Calculated properties

CoAl<sub>2</sub> in Fm-3m, (111) surface plane, no spin by r2SCAN -> surface formation energy 1.57 J m-2
ZrTe<sub>3</sub> (zirconium tritelluride) in Cmcm, (100) surface plane by r2SCAN+D4 -> surface formation energy 0.09 J m-2
CoO2 in Pbcn, (121) surface by r2SCAN -> surface formation energy 1.65 J m-2
BeSiB<sub>2</sub>P<sub>4</sub> in I-4, (001) surface plane by r2SCAN (remark: may be polar) -> surface formation energy 1.69 J m-2
K<sub>2</sub>WOF<sub>6</sub> in Cm, (010) surface plane by r2SCAN+U+rVV10 -> surface formation energy 0.31 J m-2
La<sub>6</sub>BiSe<sub>7</sub> in R3, (21-31) surface plane by r2SCAN -> surface formation energy 0.61 J m-2
NaNb<sub>3</sub>O<sub>5</sub>F<sub>6</sub> in P6<sub>3</sub>22, (10-11) surface plane by r2SCAN -> surface formation energy 0.50 J m-2
Nd<sub>3</sub>WCr<sub>2</sub>B<sub>12</sub> in Cmmm, (111) surface plane by r2SCAN -> surface formation energy 2.58 J m-2
Cu2ZnSiSe3S in Cm, (111) surface by r2SCAN -> surface formation energy 0.48 J m-2
AcTiO<sub>3</sub> in Pnma, (001) surface plane by r2SCAN -> surface formation energy 1.15 J m-2
CaMg3(CO3)4 in R32, (01-12) surface by r2SCAN -> surface formation energy 0.79 J m-2
Mg<sub>5</sub>Ga<sub>3</sub> in I4/mcm, (211) surface plane by r2SCAN -> surface formation energy 0.73 J m-2
ordered W<sub>0.5</sub>Mo<sub>0.5</sub>S<sub>2</sub> in R-3m, (0001) surface plane by r2SCAN+rVV10 -> surface formation energy 0.18 J m-2
NaTaTe<sub>2</sub> in P6<sub>3</sub>/mmc, (0001) surface plane by r2SCAN -> surface formation energy 0.52 J m-2
HgGa2GeP4 in Pmn21, (230) surface by r2SCAN -> surface formation energy 0.62 J m-2
B2Se4Zn in I-42m, no. 121, (100) slab by r2SCAN+rVV10 -> surface formation energy 0.37 J m-2
Th3P4-type trihafnium tetranitride, (211) surface plane by r2SCAN (remark: may be polar) -> surface formation energy 2.21 J m-2
Ni3Sn in P63/mmc, (0001) surface, no spin by r2SCAN -> surface formation energy 1.56 J m-2
Sc<sub>3</sub>Ga<sub>2</sub>Al<sub>6</sub>Ge in C2/m, (22-1) surface plane by r2SCAN -> surface formation energy 1.00 J m-2
Zr<sub>2</sub>Si<sub>3</sub> in I-4m2, (116) surface plane by r2SCAN -> surface formation energy 1.68 J m-2
Sr<sub>2</sub>ZrGeO<sub>6</sub> in Fm-3m, (311) surface plane by r2SCAN -> surface formation energy 1.36 J m-2
(SF<sub>3</sub>)(BF<sub>4</sub>) (trifluorosulfonium tetrafluoroborate) in I-4, (510) surface plane by r2SCAN+rVV10 (remark: perhaps lowered by a distortion) -> surface formation energy 0.07 J m-2
NaBi2TaO6 in Pa-3, (201) surface by r2SCAN -> surface formation energy 0.84 J m-2
MgGeN2 in I-42d, (102) surface by r2SCAN -> surface formation energy 2.05 J m-2
Te<sub>7</sub>S<sub>2</sub> in C2, (100) surface plane by r2SCAN+rVV10 -> surface formation energy 0.21 J m-2
Rh<sub>3</sub>InBi<sub>2</sub> in P6/mmm, (20-21) surface plane by r2SCAN+rVV10 -> surface formation energy 1.08 J m-2
Zn<sub>2</sub>AsI in I-42d, (110) surface plane by r2SCAN+rVV10 -> surface formation energy 0.47 J m-2
RbZn<sub>2</sub>Sb<sub>2</sub> in Pnma, (010) surface plane by r2SCAN (remark: perhaps lowered by a distortion) -> surface formation energy 0.37 J m-2
Lu<sub>2</sub>MoO<sub>6</sub> in C2/c, (42-1) surface plane by r2SCAN+U -> surface formation energy 0.88 J m-2
Ca<sub>2</sub>ReC<sub>2</sub> in Pnma, (112) surface plane by PBEsol -> surface formation energy 1.30 J m-2
K<sub>6</sub>Mg<sub>3</sub>As<sub>4</sub>S<sub>16</sub> in I-43d, (100) surface plane by r2SCAN -> surface formation energy 0.31 J m-2
ZnSb<sub>2</sub> in P4<sub>1</sub>2<sub>1</sub>2, (001) surface plane by r2SCAN -> surface formation energy 0.32 J m-2